Formula & System & Functional & Remark & Stable charge with the Fermi level at the VBM of amorphous InGaZnO4 [e] \\
\hline
oxygen vacancy with incorporated nitrogen near the interface between amorphous Al$_{2}$O$_{3}$ and the amorphous InGaZnO$_{4}$ beneath it & depth in a-Al$_{2}$O$_{3}$ = 5.1 Å, relative to interface 2 & TASK & one site in one model; shallow levels aren't counted; the defect moves or rebonds away from this site; a nearby site is lower; a lower state of another sort isn't counted; includes a wider rearrangement of the stack; a more oxidized form may be more stable & 5 \\